Simulation summary

Q: What does DFT-PBEsol give for TaTiC₂ (#123)?
A: The N(E) within ~0.2 eV of EF is 0.295 states/eV per atom, the Fermi-surface average of vF is 6.971 10⁵ m/s, the direction-averaged Drude plasma frequency is 6.273 eV, the free-carrier plasma energy in the ab plane is 6.273 eV, the unscreened plasma frequency along c is 6.272 eV and the orientationally averaged ρλ figure of merit is 9.327 10⁻¹⁶ Ω m².

Q: What does DFT-PBEsol give for Ga₃AlP₄ (#215)?
A: The formation enthalpy is -0.44 eV per atom.

Q: What does DFT-PBEsol give for Pd2CuAu (P3m1) (on the lattice of Pd2CuIn)?
A: The basal-plane ρe-ph at 300 K is 11.34 μΩ-cm, the phonon-limited electrical resistivity ρc at 300 K is 14.73 μΩ-cm, the λep is 0.219 and the mean free path le of conduction electrons at 300 K is 11.28 nm.

Q: What does DFT-PBEsol give for AlCuCoTi (#99)?
A: The bulk elastic modulus is 161 GPa.